{"formula": "TaNb2C3", "sg": "Immm", "xc": "DFT-LDA", "volume [Å³/atom]": 10.9}
{"formula": "AgNaBeF4", "sg": "P63", "xc": "DFT (PBEsol)", "volume [Å³/atom]": 13.3}
{"formula": "Pb2ZrTiO6", "sg": "P4mm", "xc": "mBJ", "calculated band gap [eV]": 2.43}
{"formula": "Hf2S3Se", "sg": "P3m1", "case": "under biaxial strain of -1.5% in the (0001) plane", "xc": "PBE+D3(BJ)", "calculated smallest direct gap [eV]": 1.288}
{"formula": "TiTaC2", "sg": "R-3m", "xc": "optB88-vdW", "volume [Å³/atom]": 10.7}
{"formula": "Hf2N2S", "sg": "P63/mmc", "case": "-1.5% biaxial strain in the (0001) plane", "xc": "HSE06@PBE", "calculated band gap [eV]": 1.91}
{"formula": "SnGeSiS6", "sg": "Cc", "case": "under biaxial strain of -3% in the (001) plane, other dimensions fixed", "xc": "r2SCAN meta-GGA", "mean distance to the nearest neighbour [Å]": 2.185, "shortest distance from Sn to its first shell of neighbours [Å]": 2.392, "longest distance from Sn to its first shell of neighbours [Å]": 2.434}
{"formula": "KLi2BN2", "sg": "I4/mmm", "case": "under biaxial strain of +1% in the (110) plane", "xc": "WC", "calculated smallest direct gap [eV]": 3.958}